DFT results

formula & symmetry & case & functional & remark & ω_max(Γ) [cm⁻¹] \\
\hline
LiCo2Si & Fm-3m, No. 225 & on the lattice of LiRh2Si & MACE-MPA-0 (machine-learned potential) & without LO-TO splitting & 343 \\
W2Ga & I4/mcm, No. 140 & - & DFT-HSE06 & without LO-TO splitting & 345 \\
HfSc3Ir2 & Fmm2, No. 42 & - & DFT-r2SCAN & without LO-TO splitting & 237 \\
Sr3AlO & Pm-3m, No. 221 & on the lattice of Sr3InO & DFT-HSE06 & without LO-TO splitting & 221 \\
GeSnS3Te & P3m1 & - & r2SCAN+D3(BJ) & without LO-TO splitting & 353 \\
Zr2Al & P-62m, No. 189 & - & DFT-PBEsol & without LO-TO splitting & 327 \\
Ca3N2 & P-3m1 & +2.4% biaxial strain in the (10-10) plane & SOGGA & without LO-TO splitting & 417 \\
CdCu2SiSe4 & I-42m, No. 121 & - & DFT-r2SCAN & without LO-TO splitting & 406 \\